First-principles data

Task: estimate the HSE06 result for RhCuAg4 (No. 47).
Answer: calculated energy gap 0.0 eV

Task: estimate the PBEsol+D3(BJ) result for Na3Sr2CaAsSb2 (No. 38).
Answer: calculated energy gap 1.1 eV

Q: What does rVV10 give for Rb2PdS2 (No. 71)?
A: The calculated energy gap is 1.0 eV.

Q: What does r2SCAN give for Co3RhO8 (No. 166) (remark: doubtful)?
A: The magnetization M is 0.1 μ_B/atom.

Task: estimate the vdW-DF2 result for Nb (columbium) (uniaxial strain ∥ [001]: +0.75%).
Answer: bulk resistivity × MFP, basal plane 4.097 10⁻¹⁶ Ω m², product of resistivity and electron mean free path along the c direction 4.157 10⁻¹⁶ Ω m², strain energy per atom 0.428 meV atom⁻¹ and uniaxial stress (+ tensile, − compressive) 0.968 GPa

Q: What does r2SCAN give for InGaAlN3 (No. 8)?
A: The isotropic aggregate VS is 4.074 km s⁻¹ and the elastic-constant Debye temperature TD is 585.2 K.

Task: estimate the PBEsol+DMFT result for L12 FePt3 (No. 221) (remark: not the ground state).
Answer: maximum long-time d-shell magnetic moment in the paramagnetic phase 2.923 μ_B and largest equal-time local magnetic moment of any d shell 3.060 μ_B

Task: estimate the optB86b-vdW result for Pt5Sn (No. 189).
Answer: volume 16 A^3/atom

Task: estimate the r2SCAN result for Ba3SrLi3AgAs4 (Cm) (remark: doubtful).
Answer: CBM effective mass 0.44 m0

Q: What does HSE06 give for CoAlF5 (No. 71)?
A: The density is 3.675 g/cm³, the mean NN distance is 1.815 Å, the lattice constant a is 3.542 Å, the lattice parameter b is 6.197 Å, the lattice parameter c is 7.448 Å and the Co-site bond length averaged over the 2 nearest neighbours is 1.939 Å.

Q: What does PBEsol give for NiZnGe (No. 129) (remark: without LO-TO splitting)?
A: The top zone-centre optical mode is 241 cm⁻¹.

Q: What does MN12-L give for MgB2GeO6 (No. 148)?
A: The calculated smallest direct gap is 5.872 eV.

Q: What does HISS give for TiAuAg2 (No. 139) (remark: doubtful: it relaxed to a cell whose proportions differ from the given one's by over 8%)?
A: The density of states within about 0.2 eV of the Fermi energy is 0.353 states/eV per atom, the spin polarization near EF is 1.36 % and the largest single-site spin moment (m_max) is 1.611 μ_B.

Q: What does PBEsol give for CsKH2 (R3m)?
A: The elastic-constant Debye temperature TD is 189.6 K.

Task: estimate the r²SCAN+rVV10 result for TiNi5 (No. 65) (uniaxial strain ∥ [001]: -2%).
Answer: density of states within about 0.2 eV of the Fermi energy 1.018 states/eV per atom, strain energy per atom 2.154 meV atom⁻¹ and uniaxial stress (+ tensile, − compressive) -3.122 GPa

Task: estimate the r2SCAN result for Ti2TaSb (No. 123).
Answer: density 9.204 g/cm³, mean NN distance 2.865 Å, lattice constant a 3.463 Å, lattice parameter c 5.992 Å and Ta-site bond length averaged over the 10 nearest neighbours 2.886 Å

Q: What does revTPSS give for Na2GeBr2Cl2 (Cmmm)?
A: The calculated energy gap is 3.0 eV.

Q: What does PBEsol give for spinel nickel orthogermanate (pressure: 8 GPa)?
A: The volume is 10 A^3/atom.

In experiments on BiFeO3 (perovskite), the saturation moment per atom is 0.01 μB (in a saturating field, 5 K, weak ferromagnetism of canted antiferromagnet, epitaxial film, SQUID magnetometry).
Task: estimate the PBEsol result for rhombohedral bismuth iron oxide (-1.5% [0001] uniaxial strain, lateral dimensions fixed).
Answer: magnetization M 0.0 μ_B/atom

Q: What does r2SCAN give for Ga2Al3BN2As4 (No. 8)?
A: The volume is 17 A^3/atom.

Task: estimate the PET-OMat-S (machine-learned potential) result for Al6C3TeS2 (No. 5).
Answer: Hill-averaged shear modulus GH 56.96 GPa, modulus of elasticity (Hill average) 143.4 GPa, maximum zone-centre phonon frequency ω_max of the modelled cell 674.6 cm⁻¹, mixing enthalpy with respect to P-4m2 Al2CS and P-4m2 Al2CTe 32.36 meV atom⁻¹, polycrystalline Poisson's ratio ν (Hill average) 0.258 and polycrystalline longitudinal elastic wave velocity vl 7.345 km s⁻¹

Q: What does LDA give for Zn3Si (No. 65) (at the lattice parameters of Cu3Si)?
A: The density of states within about 0.2 eV of the Fermi energy is 0.259 states/eV per atom.

Q: What does PBEsol give for LuMo5 (No. 123) (+1% [100] uniaxial strain, lateral dimensions fixed)?
A: The calculated energy gap is 0.0 eV.

Q: What does HSE06 give for Ti3Fe2Ga (No. 123)?
A: The bulk modulus B is 175 GPa.